First-principles data

Q: What does ωB97M-V//ωB97X-D3(BJ) give for the gas-phase reaction MoF$_6$ + HCOOH → Mo(HCOO)F$_5$ + HF (remark: this method missed its lab check on transition metals' reaction enthalpies)?
A: The reaction enthalpy at 298 K is 42.0 kJ/mol, the Gibbs energy of reaction at 100 °C and 1 bar is 41.6 kJ/mol, the Gibbs energy of reaction at 200 °C and 1 bar is 41.8 kJ/mol, the Gibbs energy of reaction at 300 °C and 1 bar is 41.9 kJ/mol and the Gibbs energy of reaction at 400 °C and 1 bar is 41.9 kJ/mol.

Task: estimate the optB88-vdW//PBE0-D3(BJ) result for the gas-phase reaction Al(CH3CH(CH2)CH3)2(EtCp) → Al(CH3CH(CH2)CH3)(EtCp) + CH3CH(CH2)CH3 (remark: not checked against measurements).
Answer: reaction enthalpy at 298 K 290.7 kJ/mol